{"compound": "D019 Co3Pt", "system": "neutral Co vacancy, 24-atom host supercell", "method": "r2SCAN+rVV10", "mean density of states in a window of roughly ±0.4 eV centred on EF [states/eV per atom]": 0.704, "spin polarization near EF [%]": -63.32, "total magnetic moment per cell [μB]": 35.11, "maximum local spin moment [μB]": 2.100}
{"compound": "tetragonal Nb14MoRh intermetallic", "space_group": "P4/mmm", "system": "W on the Nb site (site 1 of 5), sublattice concentration 1/28", "method": "DFT-r2SCAN", "mean density of states in a window of roughly ±0.4 eV centred on EF [states/eV per atom]": 0.992}
{"compound": "trigonal calcium copper antimonide (CaCu6Sb4)", "space_group": "P3", "method": "EV93", "mean density of states in a window of roughly ±0.4 eV centred on EF [states/eV per atom]": 0.373}
{"compound": "tetragonal ordered Ta0.5Nb0.5C", "space_group": "P4/nmm", "system": "Ti on the Nb site, sublattice concentration 1/8", "method": "DFT-r2SCAN", "mean density of states in a window of roughly ±0.4 eV centred on EF [states/eV per atom]": 0.324}
{"compound": "triclinic MoCuAl10 intermetallic", "space_group": "P-1", "system": "neutral Cu-on-Al antisite defect (next to 10 Al, 1 Cu and 1 Mo), 36-atom host supercell", "method": "DFT (LDA)", "mean density of states in a window of roughly ±0.4 eV centred on EF [states/eV per atom]": 0.470}
{"compound": "tetragonal LaGa6Al intermetallic", "space_group": "P4/mmm", "system": "Hg on the Ga site (next to 2 Al and 3 Ga), sublattice concentration 1/24", "method": "DFT-PBEsol", "mean density of states in a window of roughly ±0.4 eV centred on EF [states/eV per atom]": 0.356}
{"compound": "monoclinic Y2Sc2BBr5", "space_group": "C2/m", "system": "Se on the Br site (next to 3 Sc and 1 Y), sublattice concentration 1/15", "method": "r2SCAN+rVV10", "remark": "doubtful: the average over energy may be far from the value at the Fermi level itself, and can even change the other way", "mean density of states in a window of roughly ±0.4 eV centred on EF [states/eV per atom]": 0.366}
{"compound": "trigonal Ir3RhAl6 intermetallic", "space_group": "P3m1", "method": "DFT (LDA)", "mean density of states in a window of roughly ±0.4 eV centred on EF [states/eV per atom]": 0.475}